Simulation summary

## Al3NO3 in R-3m, under uniaxial strain of +2% in the [0001] direction
DFT-PBE results
E(ε) − E(0): 5.042 meV atom⁻¹
uniaxial stress (tension positive): 8.639 GPa

## InSc5N6 in Cm
PET-MAD-S 1.6 (machine-learned potential) results
lowest optical phonon frequency at Γ (imaginary shown as negative): 131.7 cm^-1